Calculated properties

Formula  Symmetry  System  Functional  Remark  Result  experiment
NaCoCl3 (sodium cobalt chloride)  Cmcm  biaxial ε∥ = -0.8%, (001) plane  PBEsol  -  longest Na bond length in the first coordination shell 3.076 Å  -
Sn2Ge2S7Se  P3m1  pressurized to 2 GPa  PBE+D3(BJ)  -  cell parameter a 3.539 Å; cell length c 22.28 Å; density ρ 4.715 g/cm³; average distance from each atom to its closest neighbor 2.506 Å; shortest center-to-vertex distance in the Sn coordination polyhedron 2.543 Å; longest Sn bond length in the first coordination shell 2.653 Å  -
hcp Cu  P63/mmc  +2% biaxial strain in the (0001) plane, other dimensions held  PBE  without LO-TO splitting  highest phonon wavenumber at q = 0 (without LO–TO splitting) 236 cm⁻¹  -
Co4VGeO8  P1  -  PBE+U  -  formation energy per atom -1.72 eV per atom  -
A-type Y2O3  P-3m1  -  PBEsol0  -  calculated energy band gap 6.47 eV  Y2O3 (Ia-3): band gap = 5.6 eV (approximate value)
EuTl3Sb2As  P63/mmc  -  PBE+U  -  cell parameter a 4.902 Å; cell length c 23.68 Å  -
3C-SiC  F-43m  +3% biaxial strain in the (111) plane  PBEsol  -  strain-induced change in total energy 31.63 meV/atom; mean biaxial stress (tension positive) 15.67 GPa  -
ZnSnO2 (zinc tin oxide)  -  atomically thin sheet  PBE+D3(BJ)  doubtful  ionization potential 4.07 eV  -
Ir4Ni4Ge3Si5  Pm  +5.4% shear strain between [100] and [001]  PET-OMat-S (machine-learned potential)  -  strain-induced change in total energy 12.24 meV/atom; shear stress component 5.130 GPa  -
MnNbSi2  P21  +0.8% uniaxial strain along [010]  PBEsol  -  longest Mn bond length in the first coordination shell 2.289 Å; strain averaged over the two transverse directions -0.229 %  -
NbMoN2 (niobium molybdenum nitride)  P-3m1  uniaxial [0001] strain of +1%  PBE  -  cell parameter a 2.889 Å; cell length c 5.825 Å; density ρ 8.554 g/cm³; average distance from each atom to its closest neighbor 2.205 Å; shortest center-to-vertex distance in the Nb coordination polyhedron 2.233 Å; longest Nb bond length in the first coordination shell 2.233 Å  -
ordered Sn0.2Si0.8C  I-4m2  +5.4% shear, axes [100] and [001]  GFN1-xTB (tight binding)  -  effective mass of electrons 0.47 m_0  -
intermetallic PtCu2Al3  Fmm2  -  revTPSS  doubtful: it includes the strain energy of another functional's geometry  formation energy per atom -0.30 eV per atom  -
AgCu2Al3O6 (silver copper aluminum oxide)  C2/m  biaxial ε∥ = -1%, (001) plane  PBEsol  -  calculated energy band gap 1.74 eV  -
SnSi2O6  C2  biaxial ε∥ = +1.2%, (010) plane  PBE  -  cell parameter a 9.468 Å; b lattice parameter 4.945 Å; cell length c 5.831 Å; density ρ 3.295 g/cm³; average distance from each atom to its closest neighbor 1.677 Å; shortest center-to-vertex distance in the Si coordination polyhedron 1.640 Å  -
Nb2TiVO8 (niobium titanium vanadium oxide)  Cm  uniaxial [001] strain of +1.5%  LDA  -  longest Ti bond length in the first coordination shell 2.310 Å; strain averaged over the two transverse directions -0.460 %  -
half-Heusler TiPtGe  F-43m  biaxial ε∥ = +1.6%, (001) plane  GLLB-SC  -  hole effective mass mh* harmonically averaged over directions 0.615 m_0  -
ordered Ge0.25Si0.75  P2/m  -  r²SCAN  -  GH 66.17 GPa; isotropic Young's modulus in the Voigt–Reuss–Hill (VRH) scheme 159.8 GPa; Hill-averaged Poisson ratio 0.207; hardness (Vickers, empirical estimate) 9.992 GPa; longitudinal sound velocity vl (polycrystalline) 7.553 km s⁻¹  -
CuAlSSe  R3m  -  LDA  without LO-TO splitting  highest phonon wavenumber at q = 0 (without LO–TO splitting) 528 cm⁻¹  -
Sr2V3O9 (strontium vanadium oxide)  Cc  -  PBE+U  -  magnetic moment per atom 0.07 μB/atom  -
ScGaAl2N4 (scandium gallium aluminum nitride)  Pm  -  PBEsol  -  cell parameter a 5.139 Å; b lattice parameter 3.220 Å; cell length c 5.599 Å; density ρ 4.028 g/cm³; average distance from each atom to its closest neighbor 1.918 Å; lattice angle β of the conventional cell 90.18 deg  -
ZrTiSi4  Amm2  +2.4% biaxial strain in the (001) plane, other dimensions held  r²SCAN  -  density of states within about 0.2 eV of the Fermi energy 0.232 states/eV per atom  -
HfZrTiN3  Imm2  +1.5% uniaxial strain along [100], other dimensions held  PBEsol  -  density of states within about 0.2 eV of the Fermi energy 0.380 states/eV per atom; strain-induced change in total energy 3.559 meV/atom; uniaxial stress (+ tensile, − compressive) 6.982 GPa  -
Ge3S4Se2  -  sheet, on the lattice of Sn3S4Se2  HSE06@PBE  doubtful  E_vac − E_CBM 5.67 eV  -